Calculated properties

Rb$_6$Na$_2$Au$_4$Bi$_3$Sb in Cm | HSE | mixing enthalpy with respect to Pm Rb$_3$NaAu$_2$Sb$_2$ and Pm Rb$_3$NaAu$_2$Bi$_2$: 1.592 meV/atom